DFT results

Task: estimate the transition-state theory on rev-vdW-DF2//r2SCAN+rVV10 result for the reaction MoCl5 → MoCl4* + Cl* at a full inhibitor layer of thiophene (bound by thiophene → C4H4S*; 2.7 per nm²) on clean (110) facet of W (1.48 nm² cell, gas at 10 Pa) (remark: not checked against measurements; from a constrained structure, not a true saddle; the adsorbed precursor is ionized, so this holds only at about one per cell; with estimated vibrations).
Answer: log10 of the rate constant of the reaction from the adsorbed state in s⁻¹ (400 °C) 6.6

Q: What does transition-state theory on HSE06-D3(BJ)//r2SCAN+rVV10 give for the reaction O-H* + MoF6 → O-MoF5* + HF at a full inhibitor layer of acetic acid (bound by AcOH + OH* → C2H3O2* + H2O; 3.4 per nm²), less one molecule per cell, on amorphous SiO2 surface with an OH density of 4.1 nm⁻² (1.45 nm² cell, gas at 10 Pa) (remark: not checked against measurements; one patch of a glass that a learned potential made; the slab has a lower form; with estimated vibrations)?
A: The log10 of the rate constant of the reaction from the adsorbed state in s⁻¹ (400 °C) is 7.1.

Q: What does transition-state theory on optB88-vdW//r2SCAN+rVV10 give for the reaction O-H* + HfCp2Me2 → O-Hf(C5H5)Me2* + CpH (HfCp2Me2 = bis(cyclopentadienyl)dimethylhafnium) at a full inhibitor layer of (dimethylamino)trimethylsilane (bound by SiMe3(NMe2) + H* → SiC3H9* + C2H7N; 2.5 per nm²), less one molecule per cell, on amorphous HfO2 with 6.7 OH per nm² (1.19 nm² cell, gas at 10 Pa) (remark: not checked against measurements; from a constrained structure, not a true saddle; one patch of a glass that a learned potential made; with estimated vibrations)?
A: The log10 of the rate constant of the reaction from the adsorbed state in s⁻¹ (250 °C) is -11.1.

Q: What does transition-state theory on optB88-vdW//r2SCAN+rVV10 give for the reaction [C2F3O2]* + Hf(NMe2)4 → NMe2* + [C2F3O2]Hf(NMe2)3* (Hf(NMe2)4 = tetrakis(dimethylamido)hafnium) at a full inhibitor layer of CF3COOH (bound by CF3COOH → C2O2F3* + ½ H2; 6.3 per nm²), less one molecule per cell, on clean (0001) facet of Ru (1.57 nm² cell, gas at 10 Pa) (remark: not checked against measurements; from a constrained structure, not a true saddle; the adsorbed precursor is ionized, so this holds only at about one per cell; with estimated vibrations)?
A: The log10 of the rate constant of the reaction from the adsorbed state in s⁻¹ (250 °C) is -7.4.

Q: What does transition-state theory on rev-vdW-DF2//r2SCAN+rVV10 give for the reaction Mo(CO)6 → Mo(CO)5* + CO at a full inhibitor layer of 2,2,6,6-tetramethyl-3,5-heptanedione (enol) (bound by Hthd + NH2* → C11H19O2* + NH3; 1.7 per nm²) on amorphous Si3N4 surface with 4.3 NH2 nm⁻² and 4.3 NH nm⁻² (1.16 nm² cell, gas at 10 Pa) (remark: not checked against measurements; from a constrained structure, not a true saddle; its edge-sharing tetrahedra may be unusually reactive; one patch of a glass that a learned potential made; the slab has a lower form; with estimated vibrations)?
A: The log10 of the rate constant of the reaction from the adsorbed state in s⁻¹ (250 °C) is -42.7.

Task: estimate the transition-state theory on HSE06-D3(BJ)//r2SCAN+rVV10 result for the reaction O-H* + AlMe2(OiPr) → O-AlMe2* + iPrOH (AlMe2(OiPr) = isopropoxodimethylaluminium) at a full inhibitor layer of acetic acid (bound by AcOH + OH* → C2H3O2* + H2O; 5.4 per nm²), less one molecule per cell, on amorphous Al2O3 surface with an OH density of 7.2 nm⁻² (1.11 nm² cell, gas at 10 Pa) (remark: not checked against measurements; one patch of a glass that a learned potential made; the reference layer relaxed to a lower form; the slab has a lower form; with estimated vibrations).
Answer: log10 of the rate constant of the reaction from the adsorbed state in s⁻¹ (250 °C) -3.2

Task: estimate the transition-state theory on optB88-vdW//r2SCAN+rVV10 result for the reaction [C2H3O2]* + Ru(dmbd)(CO)3 → [C2H3O2]Ru(dmbd)(CO)2* + CO (Ru(dmbd)(CO)3 = tricarbonyl(2,3-dimethylbutadiene)ruthenium) at a full inhibitor layer of acetic acid (bound by AcOH → C2H3O2* + ½ H2; 5.6 per nm²) on clean (100) surface of TiN (1.78 nm² cell, gas at 10 Pa) (remark: not checked against measurements; from a constrained structure, not a true saddle; its electronic state is in doubt; with estimated vibrations).
Answer: log10 of the rate constant of the reaction from the adsorbed state in s⁻¹ (250 °C) -29.0